Computed values

ZrSc₂YSb₂ (space group I4mm, #107), neutral Y monovacancy (V(Y)), 30-atom supercell, elemental reference states
functional: PBEsol
ΔE_f: 3.05 eV

Ca₄Po₃Te (space group Pm-3m, #221)
functional: PBEsol
harmonic average of the effective mass of holes over crystal directions: 0.233 mₑ
Hill shear modulus: 22.74 GPa
modulus of elasticity (Hill average): 56.67 GPa
max. Γ phonon freq. (computed cell): 162.7 cm-1
energy relative to the composition-weighted average of CaPo and CaTe in their Fm-3m forms: 3.939 meV per atom
Voigt-Reuss-Hill Poisson ratio ν_VRH: 0.246

Sn₃Pd₅Cu₃ (space group Cm, #8)
functional: HSE06
ΔE_f: -0.48 eV/atom

SnTaZrSe₆ (space group Cm, #8), 2D slab, 1L nanosheet
functional: r2SCAN+D3(BJ)
mean nearest-neighbour distance: 2.630 Å
separation of the outermost nuclei along the surface normal: 3.217 Å
lattice parameter a: 3.693 Å
length of lattice vector b: 19.79 Å

β-magnesium molybdate, Pd incorporated on the Mo sublattice (Pd(Mo)) (site 2 of 2), substituted fraction x = 1/4
functional: HSE06
energy of substitution: 12.05 eV

SrLi₂AsH (space group Cmcm, #63)
functional: PET-OMAD-S (machine-learned potential)
mean atomic volume: 16.9 Å³ per atom

Co₁₂NbTa₃ (space group P-6m2, #187)
functional: PBEsol+DMFT
maximum dynamically screened moment of a d shell in the paramagnetic state: 0.222 Bohr magnetons

CoSc₅ (space group C2/m, #12), (110) facet, film thickness 12.4 Å
functional: PBEsol
workfunction: 2.95 eV